{"formula": "FeB-type titanium monosilicide", "sg": "Pnma, No. 62", "case": "(010) slab, d_slab = 7.2 Å", "xc": "GGA-PBEsol", "density of states within about 0.2 eV of the Fermi level [states/eV per atom]": 0.680}
{"formula": "ReO3-type tungsten(VI) oxide", "case": "O-site N, N doping level: 16.7%", "xc": "LDA (VWN)", "remark": "doubtful: the moment doesn't fit the electron count, so bands are partly filled on this k-mesh", "calculated gap between filled and empty levels [eV]": 0.000}